DFT results

DFT-r2SCAN predicts that CaRh$_{2}$V [P4/mmm] has a ΔH$_{f}$ of -0.37 eV/atom. DFT-r2SCAN gives Ca$_{3}$Cu$_{2}$Mn$_{2}$P$_{4}$ [P-3m1] a logarithmic derivative of the magnetic moment with respect to volume of 0.40 and a bulk modulus B of 72.6 GPa. r²SCAN+rVV10 predicts that AlPSSe$_{3}$ [P1] has an elastic tensor component C$_{11}$ of 51.1 GPa, an elastic tensor component C$_{12}$ of 4.0 GPa, an elastic tensor component C$_{13}$ of 26.8 GPa, an elastic tensor component C$_{22}$ of 43.9 GPa, an elastic tensor component C$_{23}$ of 25.6 GPa and an elastic tensor component C$_{33}$ of 43.5 GPa. DFT-HSE06 predicts that FHSr$_{2}$Te [I-4m2] has a theoretical VBM–CBM gap of 2.74 eV. r²SCAN + SOC gives F$_{9}$HfIn$_{3}$ [Cc] a valence-band spin splitting Δ$_{v}$ of 3 meV, a linear spin-splitting coefficient for holes of 0.08 eV Å and a spin-orbit-induced spin splitting in the conduction band of 12 meV. r²SCAN+rVV10 predicts that AsFrSr [P4/nmm] has a m$_{h}$* (ab plane) of 2.1 mₑ and a hole effective mass along the c axis of 0.49 mₑ. DFT-r2SCAN gives AgMnOTe [P4/nmm] a ΔH$_{f}$ of -0.94 eV/atom. DFT-r2SCAN predicts that Ge$_{2}$Li$_{2}$O$_{5}$ [Ccc2] has a ΔE(VB1–VB2) of 0.05 eV. DFT-r2SCAN gives Sc2TiZn [P4/mmm] an average Bader volume per Sc atom of 13.7 Å³, an average Bader volume per Ti atom of 26.9 Å³ and an average Bader volume per Zn atom of 25.4 Å³. DFT-r2SCAN gives GeSn$_{2}$Y [P4/mmm] a K$_{0}$ of 68 GPa. DFT-r2SCAN gives AgBa$_{2}$Sr [Cmcm] a number of 5p electrons per barium atom in filled states of 6.0, an occupied Ba 5p band centre relative to E$_{F}$ of -14.65 eV, a number of 4d electrons per silver atom in filled states of 9.9 and an occupied Ag 4d band centre relative to E$_{F}$ of -4.93 eV. DFT-r2SCAN predicts that DyMnGe [Pnma] has a Dy 5d projected DOS at the Fermi level (states/eV per Dy atom) of 1.17, a Mn 3d projected DOS at the Fermi level (states/eV per Mn atom) of 0.89, a Ge 4s projected DOS at the Fermi level (states/eV per Ge atom) of 0.013 and a Ge 4p projected DOS at the Fermi level (states/eV per Ge atom) of 0.17. DFT-r2SCAN predicts that Al$_{4}$GaIrY [P4/mmm] has an ε$_{2}$^inter(0.5 eV) of 26, an ε$_{2}$^inter(0.75 eV) of 25, an ε$_{2}$^inter(1 eV) of 22, an ε$_{2}$^inter(1.25 eV) of 21, an ε$_{2}$^inter(1.5 eV) of 23 and an ε$_{2}$^inter(2 eV) of 17. r²SCAN+rVV10 gives P$_{2}$SSe$_{3}$Sn$_{6}$ [C2/m] a Sn 5s projected DOS at the Fermi level (states/eV per Sn atom) of 0.18, a Sn 5p projected DOS at the Fermi level (states/eV per Sn atom) of 0.18, a P 3p projected DOS at the Fermi level (states/eV per P atom) of 0.40, a Se 4p projected DOS at the Fermi level (states/eV per Se atom) of 0.32 and a S 3p projected DOS at the Fermi level (states/eV per S atom) of 0.17. DFT-HSE06 predicts that CdCrO$_{4}$ [Cmcm] has a theoretical VBM–CBM gap of 3.54 eV. DFT-r2SCAN predicts that CeCoOs [Imma] has a Drude plasma energy ħΩ_p of 3.03 eV, a root-mean-square Fermi velocity of 2.35 ×10⁵ m/s, an interconnect figure of merit ρλ of 14.3 ×10⁻¹⁶ Ω m², a smallest principal plasma frequency of 2.33 eV, a plasma frequency along the direction where it is highest of 3.92 eV and a figure of merit ρλ along the optimal transport axis of 9.77 ×10⁻¹⁶ Ω m². DFT-r2SCAN gives CaO$_{3}$Si [C2/c] a hole effective mass along [10−1] of 1.8 mₑ, an effective mass of holes in the b direction of 4.5 mₑ and a m* of holes at 26° from the normal to (001) of 9.3 mₑ. DFT-r2SCAN gives AlO$_{8}$RbSe$_{2}$ [P-3] a cell volume per atom of 14.9 Å3/atom. r²SCAN+U predicts that SrCuNiF6 [C2] has an electron effective mass for density of states calculations of 23 mₑ, a N$_{C}$ (300 K) of 2.8e+21 cm⁻³, a splitting between the lowest CB and the next like-spin CB of 2.72 eV, a hole mass of 48 mₑ, a hole density-of-states effective mass of 23 mₑ and a N$_{v}$ at 300 K of 2.9e+21 cm⁻³. r²SCAN+rVV10 predicts that Ag$_{2}$AlMnTe$_{4}$ [I-4] has an Ag 4d projected DOS at the Fermi level (states/eV per Ag atom) of 0.18, a Mn 3d projected DOS at the Fermi level (states/eV per Mn atom) of 0.21, an Al 3p projected DOS at the Fermi level (states/eV per Al atom) of 0.034, a Te 5s projected DOS at the Fermi level (states/eV per Te atom) of 0.004 and a Te 5p projected DOS at the Fermi level (states/eV per Te atom) of 0.59. DFT-r2SCAN gives Au$_{2}$FeLa$_{5}$ [Pbam] a cell volume per atom of 28.6 Å3/atom. DFT-r2SCAN predicts that AuSe$_{2}$ [P2$_{1}$/m] has a real part of the dielectric function at 633 nm of 16 and an imaginary part of the dielectric function at 633 nm of 19. r²SCAN+rVV10 gives Cd$_{2}$Cl$_{8}$Cs$_{3}$Rb [P-3m1] a minimum Cd–Cl interatomic distance of 2.39 Å, a minimum Rb–Cl interatomic distance of 3.04 Å and a minimum Cs–Cl interatomic distance of 3.26 Å. DFT-r2SCAN predicts that MgPt$_{5}$Ta$_{4}$ [P4/mmm] has a real part of the dielectric function at 633 nm of -6.7 and an imaginary part of the dielectric function at 633 nm of 26. DFT-r2SCAN gives MoNbTi$_{2}$ [Cmcm] a lightness (L*) of 79, a colour parameter a* of 3, a b* (CIELAB color) of 4 and a chroma in the CIE L*a*b* colour space of 5. DFT-r2SCAN gives Ni2RhPt9 [P4/mmm] a logarithmic derivative of the magnetic moment with respect to volume of 1.98 and a bulk modulus B of 254 GPa. r²SCAN+U gives LuMnO3 [Pnma] a N$_{v}$ at 300 K of 1.1e+20 cm⁻³, a splitting between the top valence band and the next same-spin band of 0.59 eV and a ΔE to VB top of opposite spin of 1.75 eV. r²SCAN+U gives CrO$_{4}$Sb [I4$_{1}$md] a CBM effective mass of 0.39 mₑ. DFT-r2SCAN predicts that AuCoLa$_{2}$ [Amm2] has an elastic tensor component C$_{44}$ of 20.7 GPa, an elastic tensor component C$_{55}$ of 23.5 GPa and an elastic tensor component C$_{66}$ of 18.6 GPa. DFT-r2SCAN gives Ag$_{3}$Ca$_{4}$Si [R-3m] an EFG tensor eigenvalue V$_{zz}$ for Si of 0.00 ×10²¹ V/m². DFT-r2SCAN gives AlLa$_{3}$ [Pmmn] a ρλ product along the least favorable axis of 21.8 ×10⁻¹⁶ Ω m². DFT-r2SCAN predicts that CoZnGa4 [Ibam] has a Co 3d projected DOS at the Fermi level (states/eV per Co atom) of 0.43, a Zn 3d projected DOS at the Fermi level (states/eV per Zn atom) of 0.007, a Ga 4s projected DOS at the Fermi level (states/eV per Ga atom) of 0.036 and a Ga 4p projected DOS at the Fermi level (states/eV per Ga atom) of 0.15.